Calculated properties

Calculations on the intermetallic Co5Ni (001) surface (P2/m, no. 10) (12.0 Å slab) with SevenNet-l3i5 (machine-learned potential) yield a surface energy of 2.02 J/m2.
Calculations on a neutral W-on-Re antisite (W_Re) (next to 9 Re and 3 W) in intermetallic WRe2 (P-3m1, no. 164) (tungsten-rich, 24 atoms/cell) with PBEsol yield a formation energy of 0.53 eV.
Calculations on the cobalt magnesium oxide CoMg4O5 (Immm, no. 71) with LDA yield a net magnetic moment of 0.30 μB/atom.
Calculations on a slab cut parallel to the (110) plane of intermetallic MgAu (thickness of about 9 Å, with substitution of the outermost Mg by Zn) with PBE yield a density of states within about 0.2 eV of the Fermi level of 0.358 states/eV per atom.
Calculations on TaWMo2S8 (P-6m2) with GFN1-xTB (tight binding) yield a density of states within about 0.4 eV of the Fermi level of 0.232 states/eV per atom.
Calculations on SnSi3GeC3 (Cm) with PET-MAD-S 1.6 (machine-learned potential) yield a bulk modulus of 141 GPa.
Calculations on Al on the Si site (Al_Si) (next to 2 Ge, 4 Ti and 3 Zr) in ordered Zr0.5Ti0.5Si0.5Ge0.5 (Pm, no. 6) (Al doping level: 12.5%) with PBEsol yield a density of states within about 0.4 eV of the Fermi level of 0.415 states/eV per atom.
Calculations on Bi on the Ge site (Bi_Ge) (next to 3 Ge and 1 Sn) in GeSiSn (P3m1, no. 156) (1 out of 8) with PBEsol yield a lattice constant a of 4.221 Å, a lattice constant c of 10.27 Å, a mean distance from the doped site to its 4 nearest neighbours of 2.809 Å and a change in volume per atom of 3.066 %.
With PBEsol, we obtain for the scheelite GeO4Zr (001) surface (7.9 Å slab) an ionization energy of 7.53 eV.
With LAK, we obtain for a neutral Sb-on-Zn antisite (Sb_Zn) in chalcopyrite-type Sb2SnZn (cell size N_atoms = 32) (remark: doubtful) a net spin moment of the cell of 0.001 μB and a largest spin moment on one atom of 0.001 μB.
Calculations on Ga on the P site (Ga_P) in platinum indium phosphide Pt5InP (P4/mmm, no. 123) (1 out of 4) with PBE yield a substitution energy of 0.21 eV.
Calculations on a neutral Ir monovacancy (V_Ir) in intermetallic Ta2NbIr (Fm-3m, no. 225) (cell size N_atoms = 32) with PBEsol yield a density of states within about 0.4 eV of the Fermi level of 0.535 states/eV per atom.
Calculations on the ordered AlP0.2As0.6Sb0.2 (010) surface (Imm2, no. 44) (4.1 Å slab) with HSE06 yield an ionization energy of 5.51 eV.
With SevenNet-l3i5 (machine-learned potential), we obtain for BrPTi2 (P-6m2, no. 187) an elastic constant C44 of 106.7 GPa, a Poisson's ratio (Hill average) of 0.110, a longitudinal speed of sound in a polycrystal of 5.865 km/s, a transverse speed of sound in a polycrystal of 3.882 km/s and an elastic Debye temperature of 495.3 K.
With PBE, we obtain for ordered Hf0.25Zr0.75NbN2 (P-6m2, no. 187) (remark: doubtful: it includes the strain energy of another functional's geometry) a formation energy of -1.40 eV/atom.
Calculations on a neutral Pt monovacancy (V_Pt) (next to 6 Te) in PtSTe (P-3m1, no. 164) (24-atom cell, μ_i = μ_i(pure element)) with r²SCAN (remark: doubtful: it includes the strain energy of another functional's geometry) yield a formation energy of 1.56 eV.
Calculations on ordered YTa0.5Nb0.5O4 (C2, no. 5) with LAK yield a calculated widest gap near the Fermi level of 4.237 eV and a calculated gap between filled and empty levels of 4.237 eV.
With optB88-vdW, we obtain for the (10-10) surface of PdTe2 (P-3m1) (10.5 Å film) a work function of 4.85 eV.
With PBE, we obtain for the intermetallic CoGa2 (001) surface (P4/mmm, no. 123) (5.7 Å slab) a density of states within about 0.2 eV of the Fermi level of 0.759 states/eV per atom.
Calculations on the (11-20) surface of Ag3Ge (P-6m2) (7.2 Å film) with PBE (remark: doubtful) yield a density of states within about 0.2 eV of the Fermi level of 0.346 states/eV per atom.
With PBEsol, we obtain for the zinc tin oxide ZnSnO3 (C2/m, no. 12) a shortest distance between two atoms of 1.914 Å.
With HSE06, we obtain for the Pb3Se2Te (010) surface (C2/c, no. 15) (19.8 Å slab) an electron affinity of 4.13 eV.
With LDA, we obtain for the (001) surface of indium gallium sulfide InGaS3 (C2/m, no. 12) (14.0 Å slab) a work function of 5.70 eV.
With vdW-DF-cx, we obtain for intermetallic Ag2In3 (P-3m1, no. 164) a density of states within about 0.2 eV of the Fermi level of 0.384 states/eV per atom.